[HISS] self-trapped holes (a peroxide at charge +2) in amorphous InGaZnO4 of low density (4.75 g/cm³), on atoms within a few Å of an O site at the top of the valence band, originally bonded to Zn at 1.92 Å, Zn at 1.94 Å, In at 2.12 Å (remark: a learned potential made the glass; not checked against measurements, and a related check on crystals missed; a single hole may be bound too weakly; one site in one model; includes a lasting rearrangement of the glass): correlation energy U including structural relaxation = -0.67 eV